First-principles data

Ga2ScAl3N4P2 (Cm) | N12 | average volume per atom 13.9 Å³ per atom
C8H4N2Se2 (P21/c) | optB88-vdW | calculated E_g^dir 2.813 eV
Sn6Ge5Si (P3m1), -2.4% biaxial strain in the (0001) plane, other dimensions held | r2SCAN | avg. NN distance r_NN 2.577 Å | shortest bond length from Ge to its first coordination sphere 2.471 Å | maximum distance from Ge to its first-shell neighbors 2.634 Å
Be4ZnS5 (I-4m2) | HSE06 | calculated band-gap energy 3.96 eV
CsIn4I5 (R-3m) | HSE06 | density 4.385 g/cm³ | avg. NN distance r_NN 3.569 Å | a-axis length 5.083 Å | lattice constant c 62.27 Å | ⟨d_NN⟩ (Cs site, 6-fold coordination) 3.828 Å
Zn2CdO3 (Cmc21) | LAK (remark: doubtful: it includes the strain energy of another functional's geometry) | formation enthalpy -1.65 eV atom⁻¹
GaBiTe2 (P-1) | PBEsol | average volume per atom 29.5 Å³ per atom
AuSb3O6 (P2/m), under 10 GPa pressure | WC | calculated band-gap energy 0.51 eV
AgSn2InTe4 (P2/m), +1.5% biaxial strain parallel to (100) | r2SCAN | a-axis length 7.405 Å | b lattice parameter 4.460 Å | lattice constant c 7.699 Å | density 6.748 g/cm³ | avg. NN distance r_NN 3.069 Å | shortest bond length from In to its first coordination sphere 3.063 Å
Ag9Al5Ga (R3) | HSE06 | calculated band-gap energy 0.00 eV
C13H10N4Se5 (C2) | HLE16 (remark: doubtful: the cells may differ in a second way, such as a distortion that only some of them made, so their differences needn't come from the stated change) | average electron effective mass 3.96 m₀
CdZn4S2Se3 (Imm2), -2% biaxial strain parallel to (100) | r2SCAN | calculated E_g^dir 1.821 eV
C8H6F3NO (P-1), under 3 GPa pressure | B3PW91 | calculated E_g^dir 4.560 eV
ordered In0.5Al0.5Te (I4/mcm) | PBEsol | density 5.715 g/cm³ | avg. NN distance r_NN 2.818 Å | a-axis length 8.321 Å | lattice constant c 6.663 Å | ⟨d_NN⟩ (Te site, 2-fold coordination) 2.647 Å
Ru2NiAgAl2 (P4mm), under 5 GPa pressure | PBEsol | N(E) within ~0.4 eV of E_F 0.803 states/eV per atom
In5GaAs3Sb3 (Pmm2) | TASK (remark: doubtful) | extinction coefficient k at 589 nm 0.692
Nb4GeC3 (P63/mmc) | PET-OMAD-S (machine-learned potential) | formation enthalpy -0.64 eV atom⁻¹
YTaN2O (P4mm) | PBEsol (remark: doubtful: it relaxed to a cell whose proportions differ from the given one's by over 8%) | harmonic mean of the directional hole effective masses 0.420 m₀
Lu8AsPS4 (Amm2) | PBEsol | N(E) within ~0.4 eV of E_F 0.500 states/eV per atom
epsilon-iron monosilicide | PET-OMat-S (machine-learned potential) | lowest zone-center optical phonon frequency (negative if imaginary) 207.9 cm⁻¹
AlB4N3P2 (R3m) | TM | median energy of optical excitations 7.256 eV
Cs2NaAlI6 (P-3m1) | LDA | harmonic mean of the directional hole effective masses 1.073 m₀
Hf3Zr3GeSi2 (P-62m), on the lattice of Hf3Ti3GeSi2 | r2SCAN+SOC | N(E) within ~0.2 eV of E_F 0.667 states/eV per atom
CoPt3Al12 (P4/mmm), -1.5% biaxial strain parallel to (001) | r2SCAN | average volume per atom 14.1 Å³ per atom